| formula | space group | case | functional | remark | ²⁹Si isotropic hf coupling (A$_{xx}$ + A$_{yy}$ + A$_{zz}$)/3 [MHz] | ²⁹Si anisotropic HFCC A$_{aniso}$ (A∥ = A$_{iso}$ + 2A_aniso) [MHz] |
|---|---|---|---|---|---|---|
| Si-I | - | carbon–platinum complex ($\mathrm{C_{i}}$–$\mathrm{Pt_{Si}}$), charge -1, spin 1/2, about Cs symmetry, nucleus: Si with 4 Si at 2.34 to 2.36 Å, 5.27 Å from the atom with the most spin, mean of 2 alike | PBEsol on HSE06 geometries | another electronic state than HSE06's; the isotropic part lacks core polarization | -1.59 | -0.80 |
| 4H-CSi | - | vacancy–phosphorus complex ($\mathrm{V_{Si}}$–$\mathrm{P_{Si}}$), 4H polytype, charge 0, spin 3/2, on the hexagonal site of Si and the quasi-cubic site of Si, about Cs symmetry, nucleus: Si with 4 C at 1.84 to 1.91 Å, 1.84 Å from the atom with the most spin, mean of 2 alike | PBEsol on HSE06 geometries | the isotropic part lacks core polarization | 7.65 | -0.23 |
| β-Si3N4 | P63/m | Fe on Si's site, charge -2, spin 2, about Cs symmetry, nucleus: Si with 4 N at 1.65 to 1.75 Å, 2.99 Å from the atom with the most spin | r²SCAN on HSE06 geometries | the isotropic part lacks core polarization | -0.70 | -0.56 |
| α-quartz SiO2 | P3221 | B on Si's site next to interstitial Cu, charge -1, spin 1/2, about C2 symmetry, nucleus: Si with 4 O at 1.65 to 1.71 Å and 1 Cu at 2.34 Å, 2.34 Å from the atom with the most spin | r²SCAN on HSE06 geometries | this charge is never the stable one; the isotropic part lacks core polarization | -273 | -19.9 |